DFT results

* polar orthorhombic (Pca21) ZrO2 with uncompensated vacancies on 1.56% of the O sites, (111) film at +2% biaxial strain, Zr32O63 cell, lowest unconstrained path found for polarization reversal in 32 formula units: HSE06 on r2SCAN+rVV10 geometries (remark: not checked against measurements; the saddle is unconfirmed; a path that begins at a vacancy wasn't tried) polarisation switching barrier 22.3 meV per formula unit
* α-cristobalite SiO2(101) surface with 4.9 single silanol groups/nm², reaction O-H* + SnBr4 → O-SnBr3* + HBr (first ligand exchange), in-plane supercell area of 1.63 nm²: transition-state theory on rev-vdW-DF2//r2SCAN+rVV10 (remark: r2SCAN+rVV10 missed its lab check on barriers; the products lie above the transition state) log10 k for the surface reaction of the adsorbed reactant (k in s⁻¹, 300 °C) 5.5, log10 k for the surface reaction of the adsorbed reactant (k in s⁻¹, 400 °C) 6.4
* rock-salt magnesium oxide, H interstitial adjacent to a Ti atom occupying a Mg lattice site (H_i–Ti_Mg), charge 0, spin 1/2, about Cs symmetry, nucleus: O with 5 Mg at 2.00 to 2.25 Å, 1 H at 2.01 Å and 1 Ti at 2.18 Å, 2.18 Å from the atom with the most spin: DD-PBE0 on HSE06 geometries isotropic ¹⁷O hyperfine constant A_iso 4.62 MHz, ¹⁷O dipolar hyperfine coupling T (A∥ = a_iso + 2T) -4.64 MHz, spin-up minus spin-down electron count in the atom's Voronoi cell 0.022 electrons
* amorphous indium gallium zinc oxide with an atomic ratio of In:Ga:Zn = 1:4:1, Ga atom (bonded to 4 O; 2.93 Å from the defect) at interstitial H (charge -1; as H on metal; nearest metals Zn at 1.7 Å, In at 1.8 Å, Ga at 2.8 Å, Ga at 2.9 Å and Ga at 3.4 Å): r2SCAN (remark: such values missed their lab check; a learned potential made the glass; usually not the lowest form at this charge; the sign means little, as η is near 1) ⁷¹Ga quadrupolar coupling constant C_Q 17.3 MHz, quadrupole asymmetry parameter η 0.97
* monoclinic hafnia, Zr atom occupying a Hf lattice site adjacent to a F atom occupying an O lattice site (ZrHf–FO), ground-state structure at each charge state q: DD-r2SCAN (remark: not checked against measurements) relaxation volume for q = +1, EF at the VBM 0.1 Å³, relaxation volume for q = +1, EF at the CBM 1.3 Å³, dE_f/dε_∥ ((001) biaxial strain, tension positive, charge state +1, EF = E_VBM) 1 meV/%, rate of change of formation energy with axial tensile strain, stress applied along [100] only, charge +1, electron chemical potential at the valence band maximum 31 meV/%
* isolated Co adatom on Co(0001) with 0.25 ML N: RPBE (remark: not checked against measurements; the added element's arrangement is assumed) ΔE_hop, easy direction 0.664 eV
* F adsorbed on clean Rh(100), coverage 3.5 nm⁻², reaction HF(g) → F(surface) + 1/2 H2(g), surface area of 1.15 nm² per cell: rev-vdW-DF2//r2SCAN+rVV10 (remark: r2SCAN+rVV10 missed its lab check) mean ΔE_rxn from zero up to this coverage -0.13 eV
* bare bixbyite Y2O3(111), Cl atom (bonded to Mo, and to Y of the surface; Cl-Mo 2.67 Å, Cl-surface Y 2.77 Å) of intact adsorbed MoO2Cl2, coverage 0.52 per nm²: r2SCAN ΔSCF on r2SCAN+rVV10 geometries (remark: not checked against measurements; partly dissociated, with a bond stretched by over 18%; at best metastable, as a reacted form is lower) Cl 2p3/2 core-electron binding energy shift (ΔCEBE) relative to Cl bound to Mo in an isolated MoO2Cl2 molecule -3.11 eV, Cl 2p3/2 CLS in the initial-state approximation, relative to Cl bonded to Mo in isolated MoO2Cl2 molecules -1.95 eV, Cl 2p3/2 core-level shift minus its initial-state part, relative to Cl bonded to Mo in gas-phase MoO2Cl2 -1.16 eV
* Bi_1 on monolayer WS2: r2SCAN+rVV10 (remark: this method missed its lab check on metal adatoms) ΔE_ads from the free atom (negative = exothermic) -0.276 eV
* diffusion of the Si vacancy along the coincidence interface of Si-terminated NiSi2(111) with O-terminated α-quartz SiO2(0001), surface cell ratio 7:4, misorientation 19.1°, ε1 = 2.4% and ε2 = 2.4% in SiO2: RPBE (remark: the same calculation in r2SCAN missed its lab check; an idealized interface) Em along [-101] 1.51 eV, Em along [1-21] 1.51 eV, lowest-direction migration energy relative to bulk 0.31 eV, migration barrier in the easiest direction minus the bulk's, plus the segregation energy 0.17 eV
* N_O point defect close to the interface of amorphous HfO2 on amorphous SiO2, within a-HfO2, 1.3 Å beyond interface 1, first shell of 3 Hf: HSE06 (remark: one site in one model; a metastable level; a nearby site is lower; a lower state of another sort isn't counted; includes a wider rearrangement of the stack; not converged with the cell's size; an unsure charge correction; this method missed its lab check; includes rebonding) ε_vert(+5→+4) − E_VBM(a-HfO2) 3.48 eV, energy gained by relaxing the defect in charge state +4 from the geometry of charge state +5 1.51 eV, ε_vert(+4→+5) − E_VBM(a-HfO2) -0.03 eV, energy gained by relaxing the defect in charge state +5 from the geometry of charge state +4 1.99 eV, configuration coordinate displacement ΔQ for the +5/+4 transition 13.9 amu^½ Å
* Al/Ru-terminated RuAl(110) with adsorbed CO2: rev-vdW-DF2 (remark: this method missed its lab check on binding energies) harmonic-oscillator adsorption free energy at 10 Pa, 200 °C 0.47 eV, harmonic-oscillator adsorption free energy at 10 Pa, 300 °C 0.70 eV, harmonic-oscillator adsorption free energy at 10 Pa, 400 °C 0.93 eV
* tetragonal (P42/nmc) Hf0.5Zr0.5O2 with Ba on 6.25% of the cation sites and compensating vacancies on 3.12% of the O sites, clamped to the polar phase's (111) plane at 0% biaxial strain, in its own lowest orientation, one quasi-random Hf15Zr15Ba2O62 cell: r2SCAN (remark: the same calculation in r2SCAN+rVV10 missed its lab check; the tetragonal cell is distorted, and is tetragonal only on average) energy above the polar Pca2_1 film 3.3 meV per formula unit
* rutile (titanium dioxide), Y atom occupying a Ti lattice site (YTi), charge 0, spin 1/2, about C1 symmetry, nucleus: O with 3 Ti at 1.92 to 2.05 Å, 2.75 Å from the atom with the most spin: r2SCAN on HSE06 geometries (remark: the sign means little, as η is near 1) ¹⁷O quadrupole coupling constant 1.35 MHz
* Pd substituting for one Co atom at a depth of 0.9 Å in Co/Si-terminated CoSi(100): RPBE on rescaled rev-vdW-DF2 geometries (remark: the same calculation in rev-vdW-DF2 missed its lab check on pure metals) seg. energy (ref. like site at depth 4.3 Å, negative favors this site) -0.62 eV
* Si3N4 (amorphous, surface NH2: 4.3 nm⁻², surface NH: 4.3 nm⁻²), etch step (*N)3Si(OH) + H2O(g) → (*N)2Si(OH)2 + *NH (H2O breaking the Si-N back bond), Si site, starting coordination 1 O (1.65 Å) + 3 N (1.73, 1.78, 1.79 Å), rupture of the 1.79 Å bond, lateral cell area 1.16 nm²: RPBE//r2SCAN+rVV10 (remark: r2SCAN+rVV10 missed its lab check on barriers; its edge-sharing tetrahedra may be unusually reactive; one patch of a glass that a learned potential made; one site of one small amorphous model; the surface is metastable, as it has a lower form) activation barrier relative to the adsorbed reactants 1.14 eV, ΔETS vs. isolated reactants 0.82 eV, back-reaction barrier 1.95 eV
* Si(100)-(2×1) with two Cl atoms per dimer, one at each end, Si atom (in F2Si; bonded to 2 F, and to Cl and Si of the surface) of reacted SiF2 (turned into ClF2Si (with Cl from the slab, on Si)), adsorbate coverage of 0.85 per nm²: PBEsol ΔSCF on r2SCAN+rVV10 geometries (remark: its lab check passed, but had no case like this; other products may be lower) Si 2p3/2 BE (vs. E_vac of the adsorbate-free surface, one-point calibration to experiment) 107.84 eV, Si 2p3/2 relative binding energy (substrate line set to zero) 2.84 eV
* reaction Cu(dmap)2(g) + [AlI3]2(g) + 3 H2(g) → CuAl2(s) + Hdmap(g) + CH3N(CH3)CH2C(CH3)O(g) + 6 HI(g), Hdmap: 1-dimethylamino-2-propanol, dmap: 1-dimethylamino-2-propoxide: rev-vdW-DF2 (remark: this method missed its lab check, putting depositions too far uphill) ΔE_rxn (electronic) 5.34 eV, reaction free energy at 200 °C with each gas at 1 bar 2.57 eV, reaction free energy at 300 °C with each gas at 1 bar 2.04 eV, reaction free energy at 400 °C with each gas at 1 bar 1.53 eV
* SiO2/GaN structure with polar interfaces, Ga atom (bonded to 1 F at 1.77 Å and 3 N at 1.93 to 1.96 Å; bonded to the added F; 0.8 Å into the GaN from the interface at the Ga face (0001) of GaN) at an O vacancy with added 2 F (charge 0; 0.9 Å into the amorphous SiO2 from the interface at the Ga face (0001) of GaN) in a stack: HSE06 (remark: one small model of the interface) q_Ga (IAO, ground state) 1.00 e
* Mo (Im-3m), Si-H pair (Si on Mo's site and interstitial H), 108-site supercell, 4.75 Å apart, sharing 1 host neighbour, H beside 4 Mo: r2SCAN (remark: not checked against measurements) pair binding energy (positive when binding is favorable) 0.029 eV
* fifth transition state in the aqueous cleavage of the Si-Ge bond of SiF3-Ge(SiH3)3 (a cluster model of SiGe) by F⁻, 3 further explicit waters, etchant at 1 mol/L, associative path; at this point: H transfer: ωB97M-V/SMD//B3LYP-D4 IAO-derived charge of the silicon center 2.05 e, intrinsic atomic orbital (IAO) charge of the departing germanium -0.46 e
* Si3Ge (P-4m2) with a substitutional Sb concentration of 3.8×10²⁰/cm³ (1.04% of Si lattice sites), ordered alloy, charge-neutral dopants repeated periodically, Si_2Ge_2-coordinated site, cell at the pristine-host r2SCAN lattice, site symmetry mm2 (C2v), spin-orbit omitted: TASK on r2SCAN geometries (remark: the same calculation in HSE06 missed its lab check; another form is close in energy, and other methods may prefer it; the sampled k-points may miss some valleys) EF relative to the VB edge 1.076 eV, electron optical effective mass 0.433 m₀, bare free-carrier plasmon energy 1.10 eV
* OH-bearing amorphous InGaZnO4 in reconstructed form, with HCl added at 0.9 per nm², recoil ejection of Cl from the surface, outermost Cl coordinated to 1 In of the surface, kicked straight out along the normal, lateral cell area 1.16 nm², 0 K: r2SCAN+rVV10 on r2SCAN geometries (remark: not checked against measurements; a learned potential made the glass) vertical dissociation energy for removing a neutral chlorine atom at fixed geometry 4.34 eV
* ordered Hf0.5Zr0.5O2 (P-1), Se atom occupying an O lattice site (SeO), ordered alloy, Wyckoff 2i, site environment 1 Hf + 2 Zr + 1 O, d_avg = 2.20 Å, optimal growth for incorporation on this site, Δμ(Se) = -0.21 eV and Δμ(O) = -3.46 eV vs. the pure elements: r2SCAN with HSE06 band edges (remark: an unsure finite-size correction; not checked against measurements) defect formation energy of the +6 charge state for EF at the valence band edge -5.79 eV, defect formation energy of the +5 charge state for EF at the valence band edge -4.59 eV, defect formation energy of the +4 charge state for EF at the valence band edge -4.18 eV